Simulation summary

According to PBEsol ΔSCF on r²SCAN+rVV10 geometries, an O atom (in C4H8O; bonded to C, and to Si of the surface) of reacted butanal (turned into C5H11O (with CH3 from the slab, on Si)) on low-cristobalite SiO₂ (101) facet carrying trimethylsilyloxy groups at 2.4/nm² and OH at 2.4/nm² (adsorbate coverage of 0.61 per nm²) (remark: its lab check passed, but had no case like this; one of several forms of this termination; other products may be lower) has an EB(O 1s) (adsorbate-free surface E_vac = 0, calibrated to one experimental line) of 536.56 eV and a binding energy offset of the oxygen 1s photoemission peak from the substrate's own peak of -0.66 eV. At the r²SCAN ΔSCF on r²SCAN+rVV10 geometries level, a surface O atom (bonded to H and 2 Hf, and to Hf of the adsorbate; donating an H bond to O; 0.9 Å below the adsorbate-free surface's top heavy atom) beside the adsorbed product of the step N-H* + HfCl4 → N-HfCl3* + HCl on aminated monoclinic HfO2(001), with 3.8 bridging NH2 and 3.8 bridging OH per nm² (coverage 0.95 per nm²) (remark: its lab check passed, but had no case like this; the surface is metastable, as it has a lower form; the product may have lower forms) shows an EB(O 1s) (adsorbate-free surface E_vac = 0, calibrated to one experimental line) of 536.44 eV, a binding energy offset of the oxygen 1s photoemission peak from the substrate's own peak of 1.73 eV, an O 1s initial-state shift vs. the substrate line of 0.97 eV and an O 1s XPS shift due to final-state effects, measured from the substrate's own peak of 0.76 eV. According to r²SCAN ΔSCF on r²SCAN+rVV10 geometries, an O atom (bonded to H and C, and to Al of the surface) of intact adsorbed EtOH on bare (0001) surface of α-Al₂O₃ (adsorbate coverage of 0.73 per nm²) has an EB(O 1s) (adsorbate-free surface E_vac = 0, calibrated to one experimental line) of 539.88 eV, a binding energy offset of the oxygen 1s photoemission peak from the substrate's own peak of 4.54 eV, an O 1s initial-state shift vs. the substrate line of 3.45 eV and an O 1s XPS shift due to final-state effects, measured from the substrate's own peak of 1.09 eV.